monoclinic In₂Te₂S [Cc], temperature: 600, bands: hse06, carriers: electrons, doping: 19 by perturbation theory (r²SCAN) → clamped-ion permittivity ε∞ used for AMSET transport calculations 7.5
monoclinic Ir₂Sc₆O [P2₁/c] by r2SCAN → enthalpy of formation -1.3 eV/atom
half-Heusler RuTaSb by strained cells' stresses (r²SCAN) → longitudinal modulus M passed to AMSET 296 GPa
CrVO4-type vanadium(III) orthophosphate, temperature: 600 by HSE06 (remark: without scattering by spins) → κph at 600 K along the most thermally conductive direction, from the BTE at the HSE06 level 11.61 W/(m·K), average lattice thermal conductivity without isotope scattering at 600 K from the Boltzmann transport equation using HSE06 9.79 W/(m·K), phonon thermal conductivity along a at 600 K from the BTE with HSE06 force constants 11.61 W/(m·K), lattice thermal conductivity along the b axis at 600 K from the Boltzmann transport equation with HSE06 8.96 W/(m·K), c-axis κl at T = 600 K obtained by solving the BTE at the HSE06 level 8.78 W/(m·K)